Computed values

r2SCAN+D3(BJ) run on InNY2 (space group #63), (001) facet, film 9.6 angstroms in thickness finished: calculated VBM–CBM gap = 0.00 eV
HSE run on P2RuSc6 (space group #189) finished: calculated VBM–CBM gap = 0.00 eV
r²SCAN run on TiTa5NiPt (space group Pmm2) finished: calculated VBM–CBM gap = 0.00 eV
HSE run on Ag3As2K3 (space group #166) finished: calculated VBM–CBM gap = 1.83 eV
GGA-PBEsol run on Al5NbNi4 (space group #123) finished: calculated VBM–CBM gap = 0.00 eV
HISS run on MoTa6W (space group #139) finished: calculated VBM–CBM gap = 0.00 eV
HISS run on Co3Cu (space group #166), (11-20) facet, film 4.9 angstroms in thickness finished: calculated VBM–CBM gap = 0.00 eV
HSE run on BiCuTe3 (space group #36) finished: calculated VBM–CBM gap = 0.72 eV
LAK run on Al3Cd2MgSc2 (space group #71) finished: calculated VBM–CBM gap = 0.00 eV
GGA-PBEsol run on Co8Fe4GeSi3 (space group #221) finished: calculated VBM–CBM gap = 0.00 eV
HSE run on La2Ni2Zn (space group #71), (100) facet, film 8.6 angstroms in thickness finished: calculated VBM–CBM gap = 0.00 eV
TM run on Y2ZnIn (space group Fm-3m), (110) surface, 5.1 Å film finished: calculated VBM–CBM gap = 0.00 eV